When the (001) surface of YNbO4 [P2/c] (10.5 Å film) is calculated with DFT-PBEsol, the VBM depth below vacuum is 7.22 eV.
When a 2D sheet of Sb₂SeTe₂ [R3m] (2 layers) is calculated with PBE+D3(BJ) (remark: doubtful), the VBM depth below vacuum is 4.43 eV.
We ran optB88-vdW on the (112̄0) anti-CdCl2-type Cs₂O surface (10.3 Å film) and found that its VBM depth below vacuum is 2.53 eV.
When a 2D sheet of W₂S₃Se [Pmn2₁] (2 layers) is calculated with DFT-HSE06 (remark: doubtful), the VBM depth below vacuum is 5.95 eV.
We ran PBE+D3 on the (100) surface of monoclinic GaAlO3 [C2/m] (17.7 Å film) and found that its VBM depth below vacuum is 7.22 eV.
When the (001) surface of WTiO4 [P21/c] (9.9 Å film) is calculated with DFT-r2SCAN, the VBM depth below vacuum is 5.07 eV.
When the (010) GeSi₂N₄ surface [P2₁/m] (5.9 Å film) is calculated with PBE+D3(BJ), the VBM depth below vacuum is 6.11 eV.
When a sheet of InGa3S4 is calculated with DFT (LDA) (remark: doubtful), the VBM depth below vacuum is 6.32 eV.
We ran DFT (LDA) on the (100) SiSn surface [Pmm2] (10.7 Å film, hydrogen-capped) and found that its VBM depth below vacuum is 4.50 eV.
When a sheet of MoSTe [R3m] (1 layer) is calculated with r2SCAN+D3(BJ) (remark: doubtful), the VBM depth below vacuum is 4.53 eV.
We ran PBE+D3 on a 2D sheet of Sb₂Se₃ and found that its VBM depth below vacuum is 5.88 eV.
When the (001) cristobalite-type GeO₂ surface [P4₁2₁2] (9.1 Å film) is calculated with LAK, the VBM depth below vacuum is 8.50 eV.